{"formula": "Au at the Σ9 symmetric tilt boundary with GB plane (114) and tilt axis [1-10] in bcc Mo", "case": "ground-state solute position, one solute per 0.84 nm² of boundary", "xc": "r²SCAN", "distance from the Au solute to the nearest Mo atom [angstrom]": 2.78, "Bader partial charge of the Au impurity atom [e]": -0.85, "Voronoi volume VV of solute Au [Å^3]": 19.9}